- Y5Mg13Zn5 (Cmcm, no. 63): r2SCAN meta-GGA Bader volume averaged over Y sites 19.7 Å3, Bader volume averaged over Mg sites 16.0 Å3, Bader volume averaged over Zn sites 42.2 Å3
- Sr5V2N6 (C2/c, no. 15): r2SCAN meta-GGA first-order pressure coefficient of the electronic gap 27.1 meV/GPa, theoretical hydrostatic deformation potential of the gap (dE_g/dlnV) -2.28 eV, theoretical dE_g^dir/d ln V -2.49 eV, bulk modulus 84.2 GPa
- SrIr6Ge3Si (P-6m2): r2SCAN meta-GGA Bader volume averaged over Sr sites 15.7 Å3, Bader volume averaged over Ir sites 18.3 Å3, Bader volume averaged over Ge sites 13.1 Å3, Bader volume averaged over Si sites 7.2 Å3
- Ag2CuAlO4 (P2/m): r2SCAN meta-GGA first-order pressure coefficient of the electronic gap 0.3 meV/GPa, theoretical hydrostatic deformation potential of the gap (dE_g/dlnV) -0.05 eV, theoretical dE_g^dir/d ln V -0.25 eV, slope of ln(magnetic moment) vs. ln(volume) 0.17, bulk modulus 159 GPa